First-principles data

G0W0+BSE predicts that B₂F₃I₃ (P-6, #174) (under an applied pressure of 1 GPa) has a lowest direct exciton binding energy of 1.796 eV and a refractive index at 589 nm including excitonic effects of 1.817.
HSE06+BSE predicts that CBr3F3Ge (C2/m) (at 1 GPa) has a lowest direct exciton binding energy of 1.813 eV, a photon energy of the first optically allowed exciton resonance of 3.415 eV and a refractive index at 589 nm including excitonic effects of 1.829.